DFT results

Task: estimate the r2SCAN meta-GGA result for the (11-20) surface of BaSr2Cu in R-3m (10.9 Å film).
Answer: avg. NN distance r$_{NN}$ 3.398 angstrom, vertical distance between the film's topmost and bottommost nuclei 9.076 angstrom and minimum distance between any two atoms 3.012 angstrom

Task: estimate the HSE06 hybrid DFT result for the (100) surface of InAl2P2Sb in Imm2 (12.3 Å film).
Answer: avg. NN distance r$_{NN}$ 2.435 angstrom, vertical distance between the film's topmost and bottommost nuclei 11.26 angstrom and minimum distance between any two atoms 2.325 angstrom

Task: estimate the HSE06 hybrid DFT result for a (11$\bar{2}$0)-oriented SrPtPoO$_6$ surface in No. 149 (10.8-Å-thick slab).
Answer: avg. NN distance r$_{NN}$ 2.018 angstrom, vertical distance between the film's topmost and bottommost nuclei 10.05 angstrom and minimum distance between any two atoms 1.843 angstrom

Q: What does r2SCAN meta-GGA give for a (110)-oriented intermetallic NbAuAl surface in No. 107 (8.4-Å-thick slab)?
A: The avg. NN distance r$_{NN}$ is 2.655 angstrom, the vertical distance between the film's topmost and bottommost nuclei is 6.510 angstrom and the minimum distance between any two atoms is 2.580 angstrom.